Simulation summary

- P6_3/mmc Nb4AlC3(0001) grown on I-42d AgGaSe2(103), lattice match 2: r²SCAN+rVV10 (remark: this method failed a lab check: work of separation) ideal work of separation (W_sep) 2.66 J/m^2
- Pnma Ni2Si(100) grown on I4_1/a SrWO4(112): r²SCAN+rVV10 (remark: this method failed a lab check: work of separation) ideal work of separation (W_sep) 1.10 J/m^2
- P4/mmm CoPt(001) grown on I4_1/a CaWO4(001): r²SCAN+rVV10 shortest distance across the interface 1.99 Å, interface dipole 0.452 eV
- P-3m1 La2O3(0001)/I4_1/amd TiO2(101) junction: r²SCAN+rVV10 with HSE06 band edges valence band step from TiO2 to La2O3 0.586 eV, conduction band step from TiO2 to La2O3 2.27 eV
- P-4m2 InGaAs2(100) [zincblende (110)] on R-3m Ba2PCl(10-14): r²SCAN+rVV10 with HSE06 band edges valence band step from Ba2PCl to InGaAs2 -0.0154 eV, conduction band step from Ba2PCl to InGaAs2 -1.27 eV
- In3AsP2 (No. 9): r²SCAN+rVV10 density 5.06 g/cm³, E_compound − E_competing phases 2 meV/atom, cohesive energy E_c 3.37 eV per atom
- C2/c Nb2O5(100) grown on Pnna BiTaO4(010): r²SCAN+rVV10 ideal work of separation (W_sep) 1.04 J/m^2, shortest distance across the interface 2.15 Å, interface dipole 2.13 eV
- Fm-3m Ag(110) grown on Cmcm FeAl6(001): r²SCAN+rVV10 ideal work of separation (W_sep) 2.40 J/m^2, shortest distance across the interface 2.49 Å, contact potential difference Φ(Ag) − Φ(FeAl6) 0.136 eV
- Pnma GdAlO3(110)/R-3c Al2O3(01-12) junction: r²SCAN+rVV10 with HSE06 band edges (remark: 4f levels left out) valence band step from Al2O3 to GdAlO3 -0.285 eV, conduction band step from Al2O3 to GdAlO3 -1.64 eV
- Fm-3m YH2(111) on R-3m Y2C(0001): r²SCAN+rVV10 ideal work of separation (W_sep) 1.66 J/m^2, shortest distance across the interface 2.31 Å, contact potential difference Φ(YH2) − Φ(Y2C) -1.04 eV
- film of Mo3Al on ZrO2: r2SCAN (remark: a learned potential made the glass) separated-electrode WF 4.09 eV, unrelaxed W_ad 2.46 J/m^2
- Fm-3m MgO(100)/P4_2/mnm MnO2(100) junction: r²SCAN+rVV10 with HSE06 band edges valence band step from MnO2 to MgO 0.758 eV, conduction band step from MnO2 to MgO 5.68 eV
- C2/m Gd3BiO3(100) grown on P6_3/m Si3N4(10-10): r²SCAN+rVV10 ideal work of separation (W_sep) 2.15 J/m^2, shortest distance across the interface 1.65 Å, interface dipole -1.83 eV
- P6_3/mmc Ru(0001) grown on Fm-3m Ir(111): r²SCAN+rVV10 ideal work of separation (W_sep) 6.31 J/m^2, shortest distance across the interface 2.66 Å, contact potential difference Φ(Ru) − Φ(Ir) -0.512 eV
- P6_3/mmc Ti(10-11) grown on I4/mcm V5Si3(110): r²SCAN+rVV10 ideal work of separation (W_sep) 4.64 J/m^2, shortest distance across the interface 2.43 Å, contact potential difference Φ(Ti) − Φ(V5Si3) -0.736 eV
- Pm-3m Fe4N(100) contact on Pnma Ba3GeO(010): r²SCAN+rVV10 with HSE06 band edges (remark: this method failed a lab check: a barrier's change between two metals on one substrate) Schottky barrier Φ_n 0.918 eV, Schottky barrier Φ_p -0.338 eV